- Ce4AsS3 (I4/mmm): r²SCAN formation energy per atom -2.21 eV atom⁻¹